At the r2SCAN level, Ag2BaS2 [P-3m1] shows an rms vibrational amplitude of silver along a single axis at T = 0 K of 0.054 Å, an rms vibrational amplitude of barium along a single axis at T = 0 K of 0.039 Å and an rms vibrational amplitude of sulfur along a single axis at T = 0 K of 0.054 Å.

According to r2SCAN, AgBO2 [I-42d] has an rms vibrational amplitude of silver along a single axis at T = 0 K of 0.040 Å, an rms vibrational amplitude of boron along a single axis at T = 0 K of 0.051 Å and an rms vibrational amplitude of oxygen along a single axis at T = 0 K of 0.053 Å.